Calculated properties

r²SCAN+rVV10 run on CsRbSnTeSe2 (space group No. 12) finished: Sn 5p electron count per atom (filled states) = 2.1, Te 5s electron count per atom (filled states) = 1.8, mean energy of the filled tellurium 5s states measured from the valence band edge = -9.68 eV, Te 5p electron count per atom (filled states) = 4.8, mean energy of the filled tellurium 5p states measured from the valence band edge = -0.83 eV, Se 4p electron count per atom (filled states) = 4.8
r²SCAN+rVV10 run on La9Sb16Br3 (space group No. 176) finished: La 5d electron count per atom (filled states) = 2.1, La 4f electron count per atom (filled states) = 0.2, mean energy of the filled lanthanum 4f states measured from the valence band edge = -1.52 eV, Sb 5s electron count per atom (filled states) = 1.6, mean energy of the filled antimony 5s states measured from the valence band edge = -8.87 eV, Sb 5p electron count per atom (filled states) = 3.4
r²SCAN run on Mg4Pt2InAl (space group P-6m2) finished: Al 3p electron count per atom (filled states) = 2.9, normalized first moment of the occupied Al 3p projected density of states about E_F = -2.87 eV
r²SCAN run on Ba2Au4Sn3Bi (space group No. 115) finished: Sn 5p electron count per atom (filled states) = 3.2, normalized first moment of the occupied Sn 5p projected density of states about E_F = -2.74 eV, Bi 6s electron count per atom (filled states) = 1.9, normalized first moment of the occupied Bi 6s projected density of states about E_F = -11.03 eV, Bi 6p electron count per atom (filled states) = 3.6, normalized first moment of the occupied Bi 6p projected density of states about E_F = -3.09 eV
r²SCAN run on YCrFe11 (space group No. 44) finished: Y 4d electron count per atom (filled states) = 2.4, normalized first moment of the occupied Y 4d projected density of states about E_F = -2.43 eV, Cr 3d electron count per atom (filled states) = 4.9, normalized first moment of the occupied Cr 3d projected density of states about E_F = -2.92 eV, Fe 3d electron count per atom (filled states) = 6.7, normalized first moment of the occupied Fe 3d projected density of states about E_F = -2.61 eV
r²SCAN run on CsBiF6 (space group No. 148) finished: F 2p electron count per atom (filled states) = 5.6, mean energy of the filled fluorine 2p states measured from the valence band edge = -0.87 eV
r²SCAN+rVV10 run on Rb2KAu3As2 (space group R-3m) finished: As 4s electron count per atom (filled states) = 1.7, mean energy of the filled arsenic 4s states measured from the valence band edge = -10.07 eV, As 4p electron count per atom (filled states) = 4.2, mean energy of the filled arsenic 4p states measured from the valence band edge = -1.91 eV
r²SCAN run on BaGeV2O8 (space group No. 12) finished: V 3d electron count per atom (filled states) = 2.9, mean energy of the filled vanadium 3d states measured from the valence band edge = -2.99 eV, O 2p electron count per atom (filled states) = 4.9, mean energy of the filled oxygen 2p states measured from the valence band edge = -2.09 eV